r²SCAN+U run on Cu2FeGaO4 in P-3m1 finished: Vzz(Ga) = 3.35 ×10²¹ V/m², quadrupole asymmetry parameter for gallium = 0.03, absolute value of eQV_zz/h at the gallium nucleus = 13.8 MHz, highest Ga NQR frequency = 6.92 MHz
r2SCAN run on monoclinic intermetallic Sc8RuAg2 in C2/m finished: Vzz(Ru) = -8.99 ×10²¹ V/m², quadrupole asymmetry parameter for ruthenium = 0.40, absolute value of eQV_zz/h at the ruthenium nucleus = 100 MHz, highest Ru NQR frequency = 29.1 MHz, Vzz(Ag) = -8.23 ×10²¹ V/m², quadrupole asymmetry parameter for silver = 0.28
r2SCAN run on cubic intermetallic Ba3Rh4Sn4 in I-43m finished: Vzz(Ba) = -24.3 ×10²¹ V/m², quadrupole asymmetry parameter for barium = 0.00, absolute value of eQV_zz/h at the barium nucleus = 139 MHz, highest Ba NQR frequency = 69.5 MHz, Vzz(Rh) = -0.93 ×10²¹ V/m², quadrupole asymmetry parameter for rhodium = 0.00
r²SCAN+rVV10 run on C10H12CuN4O6 in P-1 finished: Vzz(Cu) = -12.3 ×10²¹ V/m², quadrupole asymmetry parameter for copper = 0.14, absolute value of eQV_zz/h at the copper nucleus = 65.5 MHz, highest Cu NQR frequency = 32.9 MHz
r2SCAN run on monoclinic sodium lead niobium sulfide (Na3Pb2NbS6) in C2/m finished: Vzz(Pb) = 3.68 ×10²¹ V/m², quadrupole asymmetry parameter for lead = 0.40, Vzz(Nb) = -2.19 ×10²¹ V/m², quadrupole asymmetry parameter for niobium = 0.10, absolute value of eQV_zz/h at the niobium nucleus = 16.9 MHz, highest Nb NQR frequency = 2.82 MHz
r2SCAN run on monoclinic intermetallic Ni5Rh4Zn in C2/m finished: Vzz(Zn) = 1.83 ×10²¹ V/m², quadrupole asymmetry parameter for zinc = 0.82, absolute value of eQV_zz/h at the zinc nucleus = 5.39 MHz, highest Zn NQR frequency = 1.47 MHz
r2SCAN run on VSiAs in P4/nmm finished: Vzz(V) = -4.19 ×10²¹ V/m², quadrupole asymmetry parameter for vanadium = 0.00, absolute value of eQV_zz/h at the vanadium nucleus = 5.26 MHz, highest V NQR frequency = 1.13 MHz, Vzz(Si) = -2.99 ×10²¹ V/m², quadrupole asymmetry parameter for silicon = 0.00
r2SCAN run on orthorhombic intermetallic ScFeRu in Imma finished: Vzz(Ru) = -5.45 ×10²¹ V/m², quadrupole asymmetry parameter for ruthenium = 0.27, absolute value of eQV_zz/h at the ruthenium nucleus = 60.6 MHz, highest Ru NQR frequency = 17.9 MHz
r²SCAN+rVV10 run on triclinic beryllium scandium bromide (BeSc6Br10) in P-1 finished: Vzz(Be) = -0.034 ×10²¹ V/m², quadrupole asymmetry parameter for beryllium = 0.63, absolute value of eQV_zz/h at the beryllium nucleus = 0.044 MHz, highest Be NQR frequency = 0.023 MHz
r2SCAN run on hexagonal intermetallic Zr6NiAl2 in P-62m finished: Vzz(Ni) = 9.08 ×10²¹ V/m², quadrupole asymmetry parameter for nickel = 0.00, absolute value of eQV_zz/h at the nickel nucleus = 35.6 MHz, highest Ni NQR frequency = 17.8 MHz, Vzz(Al) = 3.02 ×10²¹ V/m², quadrupole asymmetry parameter for aluminum = 0.00
r2SCAN run on trigonal potassium tin fluoride (K2SnF6) in P-3m1 finished: Vzz(K) = -0.62 ×10²¹ V/m², quadrupole asymmetry parameter for potassium = 0.00, absolute value of eQV_zz/h at the potassium nucleus = 0.901 MHz, highest K NQR frequency = 0.451 MHz, Vzz(Sn) = 3.72 ×10²¹ V/m², quadrupole asymmetry parameter for tin = 0.00
r2SCAN run on cubic intermetallic Y6Zn23 in Fm-3m finished: Vzz(Y) = 7.57 ×10²¹ V/m², quadrupole asymmetry parameter for yttrium = 0.00
r2SCAN run on rhombohedral intermetallic TiNb3Fe8 in R3m finished: Vzz(Ti) = 0.03 ×10²¹ V/m²
r2SCAN run on PdSe2 in Pnnm finished: Vzz(Se) = 31.9 ×10²¹ V/m², quadrupole asymmetry parameter for selenium = 0.27
r2SCAN run on tetragonal Y2CrZnAs2O2 in P-4m2 finished: Vzz(Zn) = 1.64 ×10²¹ V/m², quadrupole asymmetry parameter for zinc = 0.00, absolute value of eQV_zz/h at the zinc nucleus = 4.82 MHz, highest Zn NQR frequency = 1.45 MHz, Vzz(As) = 5.84 ×10²¹ V/m², quadrupole asymmetry parameter for arsenic = 0.00
r2SCAN run on Ta3Zn3N in Fd-3m finished: Vzz(Ta) = -14.5 ×10²¹ V/m², quadrupole asymmetry parameter for tantalum = 0.11, absolute value of eQV_zz/h at the tantalum nucleus = 1114 MHz, highest Ta NQR frequency = 238 MHz, Vzz(N) = -0.14 ×10²¹ V/m², quadrupole asymmetry parameter for nitrogen = 0.00